Computed values

transition-state theory on HSE06-D3(BJ)//r2SCAN+rVV10 run on hydroxylated monoclinic ZrO₂ (1̄11) surface with a bridging OH density of 4.5 nm⁻², tricarbonyl(trimethylenemethane)ruthenium adsorbed on a full inhibitor layer of acetic acid (bound by AcOH + OH* → C2H3O2* + H2O; 4.5 per nm²), 1.33 nm² cell, gas at 10 Pa (remark: not checked against measurements; with estimated vibrations) finished: log10 θ_eq of the intact molecule at 250 °C, neglecting reactions = -6.7
transition-state theory on HSE06-D3(BJ)//r2SCAN+rVV10 run on Si(100)-2×1:H, with a single H on every dimer atom, reaction Si-H* + RuCp2 → Si-Ru(C5H5)* + CpH (RuCp2 = bis(cyclopentadienyl)ruthenium), 1.18 nm² cell, gas at 10 Pa (remark: r2SCAN+rVV10 missed its lab check on sticking probabilities) finished: Arrhenius activation energy of the reaction from the adsorbed state at 250 °C = 1.82 eV, decadic logarithm of the rate coefficient in s⁻¹ for reaction out of the adsorbed state at 250 °C = -4.6, log10 of the backward rate constant (s⁻¹) at 250 °C = 12.1, log10 of the probability of reaction per gas-surface collision at 250 °C = -15.7